Calculated properties

When Ga3Sr2 (C2/c, no. 15) is calculated with DFT (PBEsol), the near-Fermi-level density of states (DOS, window half-width ≈ 0.4 eV) is 0.615 states/eV per atom.

We ran DFT (r2SCAN) on the As_Se defect (next to 3 Al) in a sheet of AlInSe3 (8.33% As) and found that its thickness between the outermost atoms is 6.647 Å, its avg. dopant–NN distance (3 neighbors) is 2.414 Å and its per-atom area change ΔA/A_0 is -1.388 %.

When a SnPd2Sc(10-10) slab (P6_3/mmc, no. 194) (11.6 Å film) is calculated with DFT (PBEsol) (remark: doubtful), the near-Fermi-level density of states (DOS, window half-width ≈ 0.2 eV) is 0.531 states/eV per atom.

When an Y3PSb2(001) slab (I4/mmm, no. 139) (8.9 Å film) is calculated with hybrid DFT (HSE06), the near-Fermi-level density of states (DOS, window half-width ≈ 0.2 eV) is 0.073 states/eV per atom.